Simulation summary

With HSE06 on r²SCAN+rVV10 geometries, we obtain for 2H-MoS2 (P63/mmc) with Br on 6.25% of the S sites (2.3×10²¹ cm⁻³) (bulk layered crystal, periodic array of neutral dopants, at the undoped r2SCAN+rVV10 lattice, no spin-orbit coupling) (remark: not checked against measurements; unreliable, as the coarse k-mesh may polarize the carriers falsely) a VB edge exchange splitting (minority spin minus majority spin) of 0.104 eV.
Calculations on 2H-MoTe2 (space group P63/mmc) doped with 1.6×10²¹ cm⁻³ niobium occupying 12.5% of the molybdenum sites (bulk layered crystal, periodic array of neutral dopants, at the undoped r2SCAN+rVV10 lattice, no spin-orbit coupling) with LAK on r²SCAN+rVV10 geometries (remark: not checked against measurements) yield a VB edge exchange splitting (minority spin minus majority spin) of 0.097 eV.
Calculations on 2H-MoSe2 (space group P63/mmc) doped with 2.0×10²¹ cm⁻³ chlorine occupying 6.25% of the selenium sites (bulk layered crystal, periodic array of neutral dopants, at the undoped r2SCAN+rVV10 lattice, site symmetry 3m, no spin-orbit coupling) with HSE06 on r²SCAN+rVV10 geometries (remark: not checked against measurements; another form is close in energy, and other methods may prefer it; unreliable, as the coarse k-mesh may polarize the carriers falsely; its carriers are neither clearly free nor bound) yield a VB edge exchange splitting (minority spin minus majority spin) of 0.129 eV.